Compound  Case  Method  Remark  log10 relative uptake rate of Ru(0001) with respect to the fluorinated surface of HfO₂ at 150 °C  log10 relative uptake rate of Ru(0001) with respect to the fluorinated surface of HfO₂ at 250 °C  log10 relative uptake rate of Ru(0001) with respect to the fluorinated surface of HfO₂ at 350 °C
Ru(0001) (bare) versus a-HfO₂ with 6.7 F nm⁻²  initial uptake of tricarbonyl(trimethylenemethane)ruthenium with no inhibitor, P_prec = 10 Pa  transition-state theory on optB88-vdW//r²SCAN+rVV10 (no better than guessing on published processes)  r2SCAN+rVV10 missed its lab check on sticking probabilities; first steps on ideal surfaces, not a film's selectivity; one patch of a glass that a learned potential made; the slab has a lower form; this approach missed its lab check on selectivity; uptake on Ru(0001) may be too high  12.9  11.3  10.3